## HfS2 (P6_3/mmc), Cl-for-S substitution
r2SCAN+rVV10 with HSE06 band edges results
(0/+1) defect level above the top of the valence band: 1.85 eV
donor ionization energy (0/+1): 0.03 eV

## Hg3CdS4 (Pmn21), Hg on Cd's site
DD-RSH-CAM results
remark: further charges may be stable
(0/+2) defect level above the top of the valence band: 0.13 eV
(0/+2) defect level below the bottom of the conduction band: 0.99 eV

## C7H10Al3FNO12P3 (P-1), H vacancy
HSE06 results
acceptor ionization energy (−1/0): 4.29 eV
(−1/0) defect level below the bottom of the conduction band: 0.90 eV

## spinel ZnAl2S4, Zn vacancy
HSE06 results
(−2/+2) defect level above the top of the valence band: 1.02 eV
(−2/+2) defect level below the bottom of the conduction band: 2.41 eV

## InGaAlSb3 (Imm2), Si-for-Al substitution
r2SCAN+rVV10 with HSE06 band edges results
(0/+1) defect level above the top of the valence band: 0.94 eV
donor ionization energy (0/+1): 0.01 eV

## KTP-type RbTiO(PO4), Ba-for-Rb substitution, 4a site at (0.12, 0.78, 0.25)
r2SCAN with HSE06 band edges results
remark: further charges may be stable
(0/+1) defect level above the top of the valence band: 3.73 eV
donor ionization energy (0/+1): 1.06 eV

## C18H6F6N2O4 (P2_1/c), N vacancy
DD-RSH-CAM results
(0/+1) defect level above the top of the valence band: 0.83 eV
donor ionization energy (0/+1): 3.95 eV
acceptor ionization energy (−1/0): 3.63 eV
(−1/0) defect level below the bottom of the conduction band: 1.15 eV

## ThCl4 (I41/amd), Ta on Th's site
HSE06 results
(0/+1) defect level above the top of the valence band: 2.54 eV
donor ionization energy (0/+1): 2.78 eV
acceptor ionization energy (−1/0): 3.61 eV
(−1/0) defect level below the bottom of the conduction band: 1.70 eV

## Bi2(SeO3)3 (P2_1/c), Pb-for-Bi substitution, reduced coordinates (0.33, 0.13, 0.69), position 4e
r2SCAN with HSE06 band edges results
acceptor ionization energy (−1/0): 1.11 eV
(−1/0) defect level below the bottom of the conduction band: 3.67 eV

## kesterite-type Ag2ZnGeSe4, Ge vacancy
r2SCAN with HSE06 band edges results
remark: further charges may be stable
(+1/+2) defect level above the top of the valence band: 0.37 eV
(+1/+2) defect level below the bottom of the conduction band: 0.88 eV
(0/+1) defect level above the top of the valence band: 0.51 eV
donor ionization energy (0/+1): 0.75 eV
acceptor ionization energy (−1/0): 1.04 eV
(−1/0) defect level below the bottom of the conduction band: 0.22 eV

## Ga7BN8 (Cm), interstitial N
HSE06 results
remark: further charges may be stable
acceptor ionization energy (−1/0): 2.44 eV
(−1/0) defect level below the bottom of the conduction band: 0.98 eV
(−3/−1) defect level above the top of the valence band: 3.33 eV
(−3/−1) defect level below the bottom of the conduction band: 0.10 eV

## PdGeS3 (C2/m), interstitial S
HSE06 results
remark: further charges may be stable
(0/+2) defect level above the top of the valence band: 0.16 eV
(0/+2) defect level below the bottom of the conduction band: 2.06 eV

## BeSiAsP (I2_12_12_1), Al-for-Be substitution
r2SCAN with HSE06 band edges results
(0/+1) defect level above the top of the valence band: 1.48 eV
donor ionization energy (0/+1): 0.05 eV

## rutile TiO2 (P4_2/mnm), H at an interstitial site
HSE06 results
remark: further charges may be stable
(0/+1) defect level above the top of the valence band: 3.13 eV
donor ionization energy (0/+1): 0.27 eV

## Zn2SnO4 (P4_122), interstitial Zn
HSE06 results
remark: further charges may be stable
(+1/+2) defect level above the top of the valence band: 3.21 eV
(+1/+2) defect level below the bottom of the conduction band: 0.11 eV
(0/+1) defect level above the top of the valence band: 3.29 eV
donor ionization energy (0/+1): 0.03 eV

## CuAsO4 (C2/m), Cu antisite on the As site
HSE06 results
remark: further charges may be stable
acceptor ionization energy (−1/0): 0.69 eV
(−1/0) defect level below the bottom of the conduction band: 1.46 eV

## MgCd4S5 (I-4), interstitial S
r2SCAN+rVV10 with HSE06 band edges results
(+1/+2) defect level above the top of the valence band: 0.26 eV
(+1/+2) defect level below the bottom of the conduction band: 2.33 eV
(0/+1) defect level above the top of the valence band: 0.56 eV
donor ionization energy (0/+1): 2.02 eV

## C12H10MgO5S (C2/c), H vacancy, frac. coords [0.19, 0.31, 0.2], Wyckoff symbol 8f
HSE06 results
acceptor ionization energy (−1/0): 2.95 eV
(−1/0) defect level below the bottom of the conduction band: 1.23 eV

## alpha-Al2O3 (R-3c), pair made of a Cl-for-O substitution and a N-for-O substitution
PBE0 results
(+1/+2) defect level above the top of the valence band: 1.49 eV
(0/+1) defect level above the top of the valence band: 3.02 eV

## α-quartz SiO2 (P3221), vacancy of O next to a vacancy of O
PBE0 results
acceptor ionization energy (−1/0): 7.73 eV

## rutile ZnF2, F vacancy
DD-RSH-CAM results
(−1/+1) defect level above the top of the valence band: 8.14 eV
(−1/+1) defect level below the bottom of the conduction band: 2.13 eV

## RbAgSe4 (P2_12_12_1), Cl-for-Se substitution, 4a site at (0.19, 0.86, 0.1)
DD-RSH-CAM results
(0/+1) defect level above the top of the valence band: 0.65 eV
donor ionization energy (0/+1): 1.65 eV
acceptor ionization energy (−1/0): 1.10 eV
(−1/0) defect level below the bottom of the conduction band: 1.20 eV

## Mg3Se2S (Cc), H at an interstitial site
DD-RSH-CAM results
(−1/+1) defect level above the top of the valence band: 2.77 eV
(−1/+1) defect level below the bottom of the conduction band: 2.04 eV

## TeSe (P1), Se vacancy, 1a site at (0.5, 0.23, 0.68)
DD-RSH-CAM results
remark: further charges may be stable
(0/+2) defect level above the top of the valence band: 0.39 eV
(0/+2) defect level below the bottom of the conduction band: 0.50 eV
acceptor ionization energy (−1/0): 0.41 eV
(−1/0) defect level below the bottom of the conduction band: 0.48 eV
(−2/−1) defect level above the top of the valence band: 0.62 eV
(−2/−1) defect level below the bottom of the conduction band: 0.27 eV